First-principles data

According to rev-vdW-DF2, HI/Ti5Si3(0001) with mixed Si/Ti termination (remark: the program warned about an electronic state; some starts fell apart, so it may be short-lived) has a shortest I–Ti bond length between adsorbate and surface of 2.85 Å and a d(I–H) in the adsorbate of 1.75 Å.